DFT results

SiO2 film on the Si(001) substrate in model 3, Si atom (bonded to 3 Si at 2.35 to 2.50 Å; 2.1 Å from the defect's centre; 3.7 Å into the Si from the interface) at a Si vacancy (charge 0; 4.8 Å into the Si from the interface) in a stack
functional: HSE06 ΔSCF
remark: atoms' shifts narrowly missed their lab check; one small model of the interface; the frozen core made Si's shifts 12% too large in test molecules
Si 2p binding energy shift with respect to the same atom without the defect: 0.19 eV

4H-silicon carbide, O(i)–Cl(C), 4H polytype, charge +1, on the C site with 4 Si at 1.89 Å, atom: Si with 3 C at 1.84 Å and 1 Cl at 2.10 Å, 2.1 Å from the defect
functional: PBEsol ΔSCF on r²SCAN geometries
remark: such values missed their lab check; the frozen core may make Si's shifts 10 to 20% too large
Si 2p core-level shift relative to the same site in the perfect crystal: 1.23 eV
Si 2p core-level shift with respect to the site-averaged pristine bulk value: 1.21 eV

diamond cubic Si (Fd-3m), Bi on Si's site next to interstitial Si, charge -1, atom: Si with 3 Si at 2.28 to 2.34 Å and 1 Bi at 2.52 Å, part of the defect
functional: HSE06 ΔSCF on r²SCAN geometries
remark: such values missed their lab check; one k-point can split like atoms by about 0.3 eV; the frozen core may make Si's shifts 10 to 20% too large
Si 2p binding energy shift with respect to the pristine bulk: -0.76 eV

SiO2/Si0.75Ge0.25(001) strained to Si, Si atom (bonded to 4 O at 1.61 to 1.63 Å; 5.2 Å from the defect's centre; 1.4 Å into the amorphous SiO2 from the interface) at interstitial H (charge -1; 0.7 Å into the amorphous SiO2 from the interface) in a stack
functional: HSE06 ΔSCF
remark: atoms' shifts narrowly missed their lab check; one small model of the interface; the alloy is an ordered stand-in; the frozen core made Si's shifts 12% too large in test molecules
Si 2p binding energy shift with respect to the same atom without the defect: -0.35 eV

SiO2 on 3C-SiC(001), Si atom (bonded to 1 H at 1.44 Å, 1 O at 1.61 Å and 2 C at 1.85 Å; 0.8 Å into the 3C-SiC from the interface) in a stack
functional: HSE06 ΔSCF
remark: atoms' shifts narrowly missed their lab check; one small model of the interface; the frozen core made Si's shifts 12% too large in test molecules
core-level Si 2p binding-energy shift (relative to the mean line inside the 3C-SiC): -0.04 eV